DFT results

AlGaPN in I4̄m2, #119; optB88-vdW (remark: doubtful: the cell and its end members may not have kept one structure); energy of mixing from Ga2PN and Al2PN in the P4/mmm structure 11.41 meV/atom